According to RPBE on rescaled r2SCAN geometries, C migration by the interstitial mechanism in W in Pm-3n (remark: the same calculation in r2SCAN missed its lab check on diffusivities) has a migration energy for three-dimensional diffusion excluding zero-point energy of 0.76 eV and an activation energy for three-dimensional migration including r2SCAN zero-point energy of 0.74 eV. At the RPBE on rescaled r2SCAN geometries level, interstitial S diffusion in Pt in Fm-3m (remark: not checked against measurements; run without spin, though r2SCAN would give the crystal moments; the small cell strains the interstitial, raising its energy; the small cell strains the saddle, raising its energy) shows a migration energy for three-dimensional diffusion excluding zero-point energy of 0.85 eV and an activation energy for three-dimensional migration including r2SCAN zero-point energy of 0.82 eV. According to DFT (r2SCAN), interstitial C diffusion in Ta in P42/mnm (remark: this method missed its lab check on diffusivities) has a migration energy for three-dimensional diffusion excluding zero-point energy of 1.07 eV and a zero-point-corrected energy barrier to three-dimensional migration of 1.04 eV. According to RPBE on rescaled r2SCAN geometries, interstitial Cl diffusion in Al3Nb in I4/mmm (remark: not checked against measurements) has a migration energy for three-dimensional diffusion excluding zero-point energy of 0.92 eV and an activation energy for three-dimensional migration including r2SCAN zero-point energy of 0.92 eV. According to RPBE, interstitial S diffusion in Co in Fm-3m (ferromagnetic) (remark: not checked against measurements) has a migration energy for three-dimensional diffusion excluding zero-point energy of 1.30 eV and a zero-point-corrected energy barrier to three-dimensional migration of 1.28 eV. According to PBEsol on rescaled r2SCAN geometries, interstitial F diffusion in Al3Ni2 in P-3m1 (remark: not checked against measurements; one hop wasn't confirmed by a DFT saddle, so a barrier may be higher; reaching this path from the most stable site may cost more) has a migration energy for three-dimensional diffusion excluding zero-point energy of 3.31 eV and an activation energy for three-dimensional migration including r2SCAN zero-point energy of 3.30 eV. At the DFT (r2SCAN) level, interstitial I diffusion in Pd in Fm-3m (remark: not checked against measurements; run without spin, though r2SCAN would give the crystal moments; the small cell strains the interstitial, raising its energy; the small cell strains the saddle, raising its energy) shows a migration energy for three-dimensional diffusion excluding zero-point energy of 0.54 eV and a zero-point-corrected energy barrier to three-dimensional migration of 0.53 eV. According to PBEsol on rescaled r2SCAN geometries, S migration by the interstitial mechanism in PtAl2 in Fm-3m (at rest S takes a site of Pt and pushes that atom out) (remark: not checked against measurements; the lowest interstitial has a host atom off its site, which may take a high barrier to reach; in the undisturbed crystal it would dissolve less, bind to vacancies much more strongly and perhaps move faster) has a migration energy for three-dimensional diffusion excluding zero-point energy of 2.33 eV and an activation energy for three-dimensional migration including r2SCAN zero-point energy of 2.34 eV. According to DFT (r2SCAN), interstitial Ar diffusion in NTa2 in P-31m (remark: not checked against measurements; the lowest interstitial has a host atom off its site, which may take a high barrier to reach; in the undisturbed crystal it would dissolve less, bind to vacancies more strongly and perhaps move faster; the small cell strains the saddle, raising its energy) has a migration energy for three-dimensional diffusion excluding zero-point energy of 1.37 eV and a zero-point-corrected energy barrier to three-dimensional migration of 1.37 eV.